Computed values

transition-state theory on optB88-vdW//r²SCAN+rVV10 gives the reaction [C11H19O2]* + Hf(NMe2)4 → NMe2* + [C11H19O2]Hf(NMe2)3* (Hf(NMe2)4 = tetrakis(dimethylamido)hafnium) at a full inhibitor layer of 2,2,6,6-tetramethyl-3,5-heptanedione (enol) (bound by Hthd → C11H19O2* + ½ H2; 1.9 per nm²) on bare Ru(0001) (1.57 nm² cell, gas at 10 Pa) (remark: not checked against measurements; from a constrained structure, not a true saddle; the final products' energy is unknown; with estimated vibrations) a log10(net TOF / s⁻¹) at 150 °C, without competing reactions of -38.4, a log10(net TOF / s⁻¹) at 250 °C, without competing reactions of -32.3 and a log10(net TOF / s⁻¹) at 350 °C, without competing reactions of -28.2.
transition-state theory on rev-vdW-DF2//r²SCAN+rVV10 predicts that the reaction GeH4 → GeH3* + H* (opening one of the surface's Si-Ge bonds) on Si0.5Ge0.5(100)-(2×1) slab with one H adsorbed on each atom of the surface dimers (10 Pa gas pressure, 1.22 nm² cell) (remark: this method missed its lab check on sticking probabilities; one random arrangement of the alloy; with estimated vibrations) has a log10(net TOF / s⁻¹) at 150 °C, without competing reactions of -18.2, a log10(net TOF / s⁻¹) at 250 °C, without competing reactions of -14.2, a log10(net TOF / s⁻¹) at 350 °C, without competing reactions of -11.5 and a log10(net TOF / s⁻¹) at 450 °C, without competing reactions of -9.6.
transition-state theory on r²SCAN+rVV10 gives the reaction O-H* + PH3 → O-PH2* + H2 on dehydrated a-SiO2 (1.4 free OH nm⁻², strained and exposed Si) (10 Pa gas pressure, 1.45 nm² cell) (remark: this method missed its lab check on sticking probabilities; one patch of a glass that a learned potential made; other bonds change too; the slab has a lower form; with estimated vibrations) a log10(net TOF / s⁻¹) at 150 °C, without competing reactions of -31.0, a log10(net TOF / s⁻¹) at 250 °C, without competing reactions of -25.1, a log10(net TOF / s⁻¹) at 350 °C, without competing reactions of -21.0 and a log10(net TOF / s⁻¹) at 450 °C, without competing reactions of -18.1.
transition-state theory on optB88-vdW//r²SCAN+rVV10 predicts that the reaction PhCOOH → C7H5O2* + H* (by O-H scission; PhCOOH = benzoic acid) on bare (111) face of copper (10 Pa gas pressure, 0.88 nm² cell) (remark: r2SCAN+rVV10 missed its lab check on sticking probabilities; assumes that the H is carried off) has a log10(net TOF / s⁻¹) at 150 °C, without competing reactions of 1.1, a log10(net TOF / s⁻¹) at 250 °C, without competing reactions of 0.8, a log10(net TOF / s⁻¹) at 350 °C, without competing reactions of 0.6 and a log10(net TOF / s⁻¹) at 450 °C, without competing reactions of 0.5.
transition-state theory on optB88-vdW//r²SCAN+rVV10 predicts that the reaction Hf(NMe2)4 → Hf(NMe2)3* + NMe2* (Hf(NMe2)4 = tetrakis(dimethylamido)hafnium) at a full inhibitor layer of acetic acid (bound by AcOH + OH* → C2H3O2* + H2O; 4.1 per nm²) on amorphous MoO3 with 4.1 OH per nm² (a model of molybdenum's native oxide) (1.46 nm² cell, gas at 10 Pa) (remark: not checked against measurements; a lower path may exist; a structure isn't fully relaxed; from a constrained structure, not a true saddle; includes a rearrangement of the surface; one patch of a glass that a learned potential made; other bonds change too; the product can fall back, so it assumes a further step that takes 1 s; the reference layer relaxed to a lower form; with estimated vibrations) has a log10(net TOF / s⁻¹) at 150 °C, without competing reactions of -1.3, a log10(net TOF / s⁻¹) at 250 °C, without competing reactions of -3.5 and a log10(net TOF / s⁻¹) at 350 °C, without competing reactions of -5.5.
transition-state theory on HSE06-D3(BJ)//r²SCAN+rVV10 gives the reaction O-H* + PCl3 → O-PCl2* + HCl on amorphous HfO2 with 6.7 OH per nm² (1.19 nm² cell, gas at 10 Pa) (remark: r2SCAN+rVV10 missed its lab check on sticking probabilities; one patch of a glass that a learned potential made; other bonds change too; the adsorbed product is no minimum; with estimated vibrations) a log10(net TOF / s⁻¹) at 150 °C, without competing reactions of 1.5, a log10(net TOF / s⁻¹) at 250 °C, without competing reactions of 1.0, a log10(net TOF / s⁻¹) at 350 °C, without competing reactions of 0.6 and a log10(net TOF / s⁻¹) at 450 °C, without competing reactions of 0.3.
transition-state theory on optB88-vdW//r²SCAN+rVV10 gives the reaction [C2H3O2]* + Ru(tmm)(CO)3 → [C2H3O2]Ru(tmm)(CO)2* + CO (Ru(tmm)(CO)3 = tricarbonyl(trimethylenemethane)ruthenium) at a full inhibitor layer of acetic acid (bound by AcOH + OH* → C2H3O2* + H2O; 3.4 per nm²) on amorphous WO3 with 4.1 OH per nm² (a model of tungsten's native oxide) (1.46 nm² cell, gas at 10 Pa) (remark: not checked against measurements; an unconfirmed saddle; one patch of a glass that a learned potential made; with estimated vibrations) a log10(net TOF / s⁻¹) at 150 °C, without competing reactions of -13.4, a log10(net TOF / s⁻¹) at 250 °C, without competing reactions of -10.9 and a log10(net TOF / s⁻¹) at 350 °C, without competing reactions of -9.3.
transition-state theory on optB88-vdW//r²SCAN+rVV10 predicts that the reaction HfCp(NMe2)3 → Hf(C5H5)(NMe2)2* + NMe2* (HfCp(NMe2)3 = (cyclopentadienyl)tris(dimethylamido)hafnium) at a full inhibitor layer of butylphosphonic acid (bound by BuPO3H2 → PC4H10O3* + ½ H2; 5.4 per nm²), less one molecule per cell, on bare (110) face of tungsten (10 Pa gas pressure, 1.48 nm² cell) (remark: not checked against measurements; a surface atom is drawn up, over an unknown barrier; from a constrained structure, not a true saddle; the final products' energy is unknown; the inhibitors move aside, over an unknown barrier; the reference layer relaxed to a lower form; with estimated vibrations) has a log10(net TOF / s⁻¹) at 150 °C, without competing reactions of -108.9, a log10(net TOF / s⁻¹) at 250 °C, without competing reactions of -89.4 and a log10(net TOF / s⁻¹) at 350 °C, without competing reactions of -76.2.
transition-state theory on r²SCAN+rVV10 predicts that the reaction TaCl5 → TaCl4* + Cl* at a full inhibitor layer of butanethiol (bound by BuSH → C4H9S* + ½ H2; 5.9 per nm²) on bare (110) face of molybdenum (10 Pa gas pressure, 1.54 nm² cell) (remark: not checked against measurements; from a constrained structure, not a true saddle; its electronic state is in doubt; the final products' energy is unknown; the inhibitors move aside, over an unknown barrier; the top may be a constrained point on the way into the layer; with estimated vibrations) has a log10(net TOF / s⁻¹) at 250 °C, without competing reactions of -24.7, a log10(net TOF / s⁻¹) at 400 °C, without competing reactions of -19.4 and a log10(net TOF / s⁻¹) at 550 °C, without competing reactions of -16.0.
transition-state theory on r²SCAN+rVV10 predicts that the reaction [C5H7O2]* + Ru(tmm)(CO)3 → [C5H7O2]Ru(tmm)(CO)2* + CO (Ru(tmm)(CO)3 = tricarbonyl(trimethylenemethane)ruthenium) at a full inhibitor layer of acetylacetone (enol) (bound by Hacac → C5H7O2* + ½ H2; 3.4 per nm²) on clean (100) surface of TiN (10 Pa gas pressure, 1.78 nm² cell) (remark: not checked against measurements; from a constrained structure, not a true saddle; its electronic state is in doubt; the final products' energy is unknown; with estimated vibrations) has a log10(net TOF / s⁻¹) at 150 °C, without competing reactions of -58.2, a log10(net TOF / s⁻¹) at 250 °C, without competing reactions of -47.5 and a log10(net TOF / s⁻¹) at 350 °C, without competing reactions of -40.2.
transition-state theory on HSE06-D3(BJ)//r²SCAN+rVV10 gives the reaction [C5H7O2]* + Mo(CO)6 → [C5H7O2]Mo(CO)5* + CO at a full inhibitor layer of acetylacetone (enol) (bound by Hacac + OH* → C5H7O2* + H2O; 3.6 per nm²), less one molecule per cell, on non-crystalline Al2O3 with 7.2 surface OH groups per square nanometer (10 Pa gas pressure, 1.11 nm² cell) (remark: not checked against measurements; one patch of a glass that a learned potential made; the slab has a lower form; with estimated vibrations) a log10(net TOF / s⁻¹) at 150 °C, without competing reactions of -9.0, a log10(net TOF / s⁻¹) at 250 °C, without competing reactions of -7.1 and a log10(net TOF / s⁻¹) at 350 °C, without competing reactions of -5.8.
transition-state theory on optB88-vdW//r²SCAN+rVV10 gives the reaction MoOF3* + H2 → MoHF3(OH)* on β-Si3N4(0001) with 6.0 OH and 6.0 NH per nm², carrying the product of O-H* + MoOF4 → O-MoOF3* + HF (1.50 nm² cell, gas at 10 Pa) (remark: not checked against measurements; the precursor's own reaction is doubtful; the product can fall back, so it assumes a further step that takes 1 s; the slab has a lower form; with estimated vibrations) a log10(net TOF / s⁻¹) at 150 °C, without competing reactions of -26.1, a log10(net TOF / s⁻¹) at 250 °C, without competing reactions of -23.3, a log10(net TOF / s⁻¹) at 350 °C, without competing reactions of -21.5 and a log10(net TOF / s⁻¹) at 450 °C, without competing reactions of -20.2.